DFT-HSE06 run on ZnBe2N2 [I-4m2] finished: net moment = 0.00 μB per atom
DFT-r2SCAN run on cubic Li3SbS4 [No. 217] finished: net moment = 0.00 μB per atom
DFT-r2SCAN run on LuCuSe2 [P-421m] finished: net moment = 0.00 μB per atom
DFT-r2SCAN run on tetragonal Ca12Pt2Cd3 [No. 139] finished: net moment = 0.00 μB per atom
DFT-PBE run on hexagonal Zr3Nb2Zn3 [No. 193] finished: net moment = 0.00 μB per atom
r2SCAN+U+rVV10 run on Bi2MnAlO6 [Pc] (remark: the magnetic order is undecided) finished: net moment = 0.40 μB per atom
DFT-r2SCAN run on monoclinic Li8Bi2PdO10 [No. 12] finished: net moment = 0.00 μB per atom
DFT-r2SCAN run on rhombohedral ZrFe5P2 [No. 166] finished: net moment = 1.47 μB per atom
DFT-r2SCAN run on KLaNbMoO6 [C2/c] finished: net moment = 0.00 μB per atom
DFT-PBE run on tetragonal La2HfO2N2 [No. 139] finished: net moment = 0.00 μB per atom
DFT-r2SCAN run on hexagonal LiMgP [No. 186] finished: net moment = 0.00 μB per atom
r2SCAN+rVV10 run on LiTaOCl4 [I-4] finished: net moment = 0.00 μB per atom
r2SCAN+U run on triclinic MgFe2F7 [No. 1] (remark: the magnetic order is undecided) finished: net moment = 0.00 μB per atom
r2SCANh run on orthorhombic Sr3SnH2 [No. 63] finished: net moment = 0.00 μB per atom
DFT-r2SCAN run on rhombohedral Y2RuGa3 [No. 166] finished: net moment = 0.00 μB per atom
r2SCAN+rVV10 run on monoclinic Rb2TeS2 [No. 15] finished: net moment = 0.00 μB per atom
DFT-r2SCAN run on tetragonal LiCa2Si2 [No. 127] finished: net moment = 0.00 μB per atom
r2SCAN+U+rVV10 run on Li5V2Mo3O10 [P1] finished: net moment = 0.00 μB per atom
DFT-r2SCAN run on Ta5Co3Sn4 [P-43m] finished: net moment = 0.08 μB per atom
DFT-r2SCAN run on HfPtGa [P-62c] finished: net moment = 0.00 μB per atom
DFT-r2SCAN run on monoclinic MnCoSi2 [No. 4] finished: net moment = 0.51 μB per atom
DFT-r2SCAN run on monoclinic NaPdF4 [No. 14] finished: net moment = 0.00 μB per atom
r2SCAN+rVV10 run on ReTcBr8 [Pc] finished: net moment = 0.00 μB per atom
DFT-r2SCAN run on orthorhombic Sn [No. 20] finished: net moment = 0.00 μB per atom
DFT-HSE06 run on Cs2ScGaS4 [C2] finished: net moment = 0.00 μB per atom
DFT-r2SCAN run on monoclinic AgHgO2 [No. 14] finished: net moment = 0.00 μB per atom
HSEsol run on rhombohedral RbLaBr4 [No. 166] finished: net moment = 0.00 μB per atom
DFT-PBE run on cubic Zr3Al [No. 223] finished: net moment = 0.00 μB per atom
DFT-r2SCAN run on orthorhombic BaNiCrS3 [No. 63] finished: net moment = 0.33 μB per atom
r2SCAN+rVV10 run on anti-K2NiF4-type Ca4Bi2O finished: net moment = 0.00 μB per atom
r2SCAN+rVV10 run on monoclinic Ba2P7Cl [No. 11] finished: net moment = 0.00 μB per atom
r2SCAN+rVV10 run on rhombohedral TlPb2ScS4 [No. 166] finished: net moment = 0.00 μB per atom